PBEsol predicts that a Ru substitutional on Al (Ru_Al) in ZrAl₃ (space group I4/mmm) (4e sublattice of Al, Strukturbericht D0_23) (remark: not checked against measurements) has an E_f − E_f,min for Ru sites, Al-rich limit bounded by zero native defect formation energy of 1.89 eV, an E_f − E_f,min for Ru sites, Zr-rich limit bounded by zero native defect formation energy of 0.37 eV and a relative formation energy of Ru (most stable site = 0) at chemical potentials midway between the two limits of 0.37 eV.
r2SCAN+rVV10 gives one Ar atom in amorphous Si₄₀O₇₀ (SiOₓ, x = 1.75) (closest guest–host pair Ar···O at 2.57 Å, in one cell's bottleneck, bounded by a ring of 7 Si plus 7 O and centred 1.89 Å from the nearest atom of the glass without the guest) (remark: not checked against measurements; the glass is a bond-switching model) a permeation activation energy E_P (maximum along the most favorable pathway through the glass, measured from the free gas) of 1.52 eV, an activation energy for diffusion, from the most stable site to the top of the easiest path through the glass of 1.78 eV and a ZPE correction to the activation energy of permeation of 0.03 eV.
harmonic transition-state theory on optB88-vdW//rev-vdW-DF2 gives CH₃F* dissociation to CH₃* + F* over the hexagonal MoSi₂(101̄1) surface with Si termination (remark: the same calculation in rev-vdW-DF2 missed its lab check on barriers) a log10 of the forward rate coefficient in s⁻¹ at 200 °C of 5.3, a log10 of the forward rate coefficient in s⁻¹ at 300 °C of 6.5, a log10 of the forward rate coefficient in s⁻¹ at 400 °C of 7.4, a log10 of the reverse rate constant in s⁻¹ at 300 °C, per site at unit coverages of -10.7 and a log10 of the reactive sticking coefficient at 300 °C of -5.3.
r2SCAN+rVV10 predicts that a free-standing (110) slab of nonpolar orthorhombic (Pbcn) HfO₂ with 6 cation layers (bare slab, Miller indices for a 4.9 × 5.7 × 5.2 Å cell) (remark: not checked against measurements; the k-mesh can miss a band edge) has a bulk-referenced electron affinity (average of the two surfaces) of 1.67 eV.
harmonic transition-state theory on RPBE//rev-vdW-DF2 gives the reaction BH3* → BH2* + H* on Ru(0001) precovered with 2.5 acac per nm² (1.59 nm² cell, acac: acetylacetonate) (remark: any barrier to entering the layer is left out) a log10 of the reactive sticking coefficient at 300 °C, neglecting site blocking by the layer of 0.0.
r2SCAN+rVV10 predicts that the etch step (*O)3SiF + HCl(g) → (*O)2SiClF + *OH (HCl breaking the Si-O back bond) on amorphous SiO₂ with a free OH density of 1.4 nm⁻² (reacting Si: initial d(Si-F) = 1.58 Å, d(Si-O) = 1.63, 1.63, 1.65 Å, 1.65 Å bond broken, 1.45 nm² supercell) (remark: this method missed its lab check on barriers; one patch of a glass that a learned potential made; one site of one small amorphous model; other bonds change too; the surface is metastable, as it has a lower form) has an activation energy from the adsorbed state of 1.36 eV, an energy of the transition state with respect to the infinitely separated reactants of 0.89 eV, an activation energy of the reverse reaction of 2.18 eV and an overall activation energy (maximum energy increase from any state to any subsequent state) of 1.36 eV.
r2SCAN ΔSCF gives a Sb-vacancy complex (V_Si–Sb_Si) in Si (charge -1, atom: Sb with 6 Si at 2.82 to 2.83 Å, part of the defect) (remark: such values missed their lab check, which had only other elements; the ground state's spin is unsure; one k-point can split like atoms by about 0.3 eV) an initial-state Sb 3d binding-energy shift with respect to the Sb_Si defect with charge +1 of -0.72 eV.
HSE06 on r2SCAN geometries gives an O atom (neighbours Ga at 1.87 Å (which has 3 O), Ga at 1.91 Å (4 O), In at 2.21 Å (5 O); 1.79 Å from the defect) at an O vacancy holding one H (charge 0; as H on metal; the missing O was bonded to 3 In and 1 Ga; nearest metals Ga at 1.7 Å, In at 2.0 Å, In at 2.3 Å, In at 2.5 Å and Ga at 3.4 Å) in amorphous InGaZnO₄ (a-InGaZnO₄) (remark: not checked against measurements; a learned potential made the glass; this form is never the stable one in HSE06) an isotropic hyperfine interaction constant of the ¹⁷O nucleus of -75.8 MHz, a ¹⁷O hyperfine principal value (smallest in magnitude) of -66.9 MHz, a ¹⁷O hyperfine coupling A_yy (intermediate-magnitude principal value) of -67.2 MHz and a ¹⁷O hyperfine tensor eigenvalue of greatest magnitude of -93.4 MHz.
transition-state theory with Eckart tunneling on r2SCAN-D4//ωB97X-D3(BJ) gives the gas-phase ligand exchange InF3 + BH3 → InHF2 + BH2F (remark: not checked against measurements; in ωB97M-V at 300 °C it's limited by collisions, so only an upper bound; overstated, as the saddle lies below the reactants) a log10 of the high-pressure-limit rate constant (cm³ molecule⁻¹ s⁻¹) at 100 °C of -9.2, a log10 of the high-pressure-limit rate constant (cm³ molecule⁻¹ s⁻¹) at 200 °C of -9.2, a log10 of the high-pressure-limit rate constant (cm³ molecule⁻¹ s⁻¹) at 300 °C of -9.1 and a log10 of the high-pressure-limit rate constant (cm³ molecule⁻¹ s⁻¹) at 400 °C of -9.1.
r²SCAN gives an O atom (bonded to 1 In and 3 Zn; to 2 In and 2 Zn without the defect; 2.42 Å from the defect) at an O vacancy (charge 0; the missing O was bonded to 1 In and 3 Zn; nearest metals In at 1.7 Å, Zn at 1.8 Å, Zn at 1.9 Å, Zn at 2.3 Å and Zn at 3.4 Å) in a-In-Zn-O (cation ratio In:Zn = 1:3) (remark: such values missed their lab check; a learned potential made the glass) a C_Q(¹⁷O) of -1.16 MHz and a quadrupolar asymmetry of 0.67.
HSE06 on r2SCAN geometries predicts that an O atom (bonded to 1 In, 1 Ga and 1 Zn; 3.39 Å from the defect) at an O vacancy (charge +2; the missing O was bonded to 1 In and 3 Zn; nearest metals Zn at 2.2 Å, Zn at 2.6 Å, In at 2.7 Å, Zn at 2.7 Å and Zn at 3.3 Å) in amorphous In-Ga-Zn oxide (In:Ga:Zn = 3:1:1) (remark: such values missed their lab check; a learned potential made the glass) has a C_Q(¹⁷O) of 5.08 MHz.
B2GP-PLYP-D3(BJ)//ωB97X-D3(BJ) gives the gas-phase dissociative ionization e⁻ + MnMe(CO) → Mn(CO) + CH3⁺ + 2 e⁻ (remark: not checked against measurements; spin-contaminated; a structure keeps a stray imaginary mode; a ligand is only loosely held, with no true bond) a thermodynamic threshold energy at 0 K of 11.47 eV.
HSE06 (partly with r2SCAN force constants) + T-matrix predicts that a Mo substitutional on Al (Mo_Al) in alpha-Al₂O₃ (q = +3) (remark: not checked against measurements; the defect's scattering is probably a little low; a weak resonance can come from the cell's size) has a frequency of resonant phonon scattering of 4.0 THz.
detailed balance with unit sticking on r2SCAN+rVV10//rev-vdW-DF2 gives SiCl2 adsorbed on W(110) (remark: the same calculation in rev-vdW-DF2 missed its lab check on binding energies; some starts fell apart, so it may be short-lived) a lg(k_des/s⁻¹) at T = 200 °C of -20.3, a lg(k_des/s⁻¹) at T = 300 °C of -13.9 and a lg(k_des/s⁻¹) at T = 400 °C of -9.3.
r2SCAN+rVV10 predicts that rutile-type TiO₂ with 1 Sc and 1 Sb substituted on the Ti sublattice per 8-formula-unit cell (lowest-energy configuration found, zero stress, space group C2/m, axes of the ideal rutile cell with a ≤ b) (remark: not checked against measurements) has a unit-cell edge length a of 4.623 angstrom, a lattice constant b of 4.623 angstrom, a c-axis length of 3.013 angstrom, a formula-unit volume of 32.19 Å^3 and a maximum deviation of the cell angles from 90° of 0.2 °.
r²SCAN gives the (111) ISF in ZnSe (space group F4̄3m) (ε_⊥ = +3% (tension positive), energies as enthalpies at the resulting constant normal stress) a dilatation normal to the fault plane of 0.017 angstrom and a fault-induced potential step ΔV (electron potential energy), crossing towards the cation face of 0.010 eV.
LAK on r2SCAN geometries predicts that an H atom (neighbours Zn at 1.72 Å (which has 4 O), In at 1.85 Å (4 O); nearest O at 2.42 and 2.56 Å) at interstitial H (charge 0; as H on metal; nearest metals Zn at 1.7 Å, In at 1.8 Å, Zn at 2.7 Å, Ga at 3.3 Å and In at 3.4 Å) in amorphous mixed oxide of indium, gallium and zinc in the atomic proportions 1:1:2 (remark: a learned potential made the glass; the structure isn't a minimum in HSE06; this form is never the stable one in HSE06) has a ¹H isotropic hyperfine coupling constant of 231 MHz, a ¹H HFCC (smallest-magnitude principal component) of 229 MHz, a principal value of A(¹H) with the second-largest magnitude of 231 MHz and a ¹H hyperfine interaction along the principal axis of strongest coupling of 233 MHz.
a collision-limit estimate on PBE0-D3(BJ) gives the gas-phase reaction Al(NMe2)2(OiPr) → Al(NMe2)(OiPr) + NMe2 (remark: not checked against measurements) a common logarithm of an upper bound on the high-pressure-limit rate constant in s⁻¹ at 200 °C of -19.5, a common logarithm of an upper bound on the high-pressure-limit rate constant in s⁻¹ at 300 °C of -12.6 and a common logarithm of an upper bound on the high-pressure-limit rate constant in s⁻¹ at 400 °C of -7.8.
HSE06 gives Si on N's site in β-Si3N4 (space group P63/m) (charge 0, spin 1/2, on the N site with 3 Si at a mean 1.73 Å, about C3h symmetry, nucleus: N with 3 Si at 1.71 to 1.74 Å, 3.04 Å from the atom with the most spin, mean of 6 alike) (remark: this charge is never the stable one) an a_iso(¹⁴N) of 5.05 MHz, a nitrogen-14 anisotropic hyperfine parameter (A∥ − a)/2 of 0.78 MHz, a ¹⁴N NQCC of -2.16 MHz, a η_EFG of 0.33, an atomic spin population (Voronoi partitioning) of 0.016 electrons and a s-projected spin magnetization within the atom's PAW sphere of 0.002 electrons.
optB88-vdW//rev-vdW-DF2 predicts that the dissociation of adsorbed N₂H₄ into adsorbed NH₂NH and H on Mo(110) with 1.1 preadsorbed ethylbenzene molecules per nm² (1.75 nm² cell, PhEt: ethylbenzene) (remark: not checked against measurements) has an energy of reaction with all species adsorbed separately of -1.28 eV.
PBEsol ΔSCF on r2SCAN+rVV10 geometries gives a C atom (bonded to 3 H and C; one of 2 alike) of intact adsorbed Ru(EtCp)2 on bare monoclinic-phase ZrO₂ (1̄11) substrate (adsorbed at a surface density of 0.75 × 10¹⁴ per cm²) (remark: its lab check passed, but had no case like this) a BE(C 1s) relative to E_vac of the surface prior to adsorption (single-line experimental calibration) of 289.99 eV.
LDA predicts that Mg-doped polar orthorhombic HfO₂ (Pca2₁) with Mg on 3.12% of cation sites and charge-compensating vacancies on 1.56% of O sites ((111) thin film, in-plane biaxial strain +2%, one Hf₃₁MgO₆₃ quasirandom supercell, homogeneous ferroelectric switching along the polar/spacer layer-exchange path) (remark: the same calculation in r2SCAN+rVV10 missed its lab check; another path to the same state is lower; real films switch at far lower fields) has an intrinsic coercive field from max. dE/dP along the path, forward switching of 17.6 MV/cm and an intrinsic coercive field from the maximum slope of the switching path, backward of 15.5 MV/cm.
transition-state theory on ωB97M-V//r2SCAN+rVV10 gives the reaction SnH3* → SnH* + H2(g) (elimination from an adsorbed fragment; the group's H leaves with one of its own H atoms) at the two atoms of one dimer (Ge-SnH3 and Ge-H) on otherwise H-covered Ge(001)-2×1 (2.56 nm² cell) (remark: not checked against measurements; a higher saddle may lie on the way; a lower path may exist; the surface rearranged as it relaxed) a base-10 logarithm of the barrier-crossing rate constant in s⁻¹ at 300 °C of -0.6, a base-10 logarithm of the barrier-crossing rate constant in s⁻¹ at 400 °C of 1.4 and a base-10 logarithm of the barrier-crossing rate constant in s⁻¹ at 500 °C of 2.9.
LAK on r2SCAN geometries predicts that a Zn atom (bonded to 5 O; 2.58 Å from the defect) at an O vacancy (charge 0; the missing O was bonded to 1 Ga and 2 Zn; nearest metals Zn at 1.6 Å, Ga at 1.6 Å, Zn at 2.2 Å, Zn at 2.6 Å and Ga at 3.3 Å) in amorphous mixed oxide of indium, gallium and zinc in the atomic proportions 1:3:6 (remark: such values missed their lab check; a learned potential made the glass) has a nuclear quadrupole coupling constant C_Q of ⁶⁷Zn of 18.4 MHz.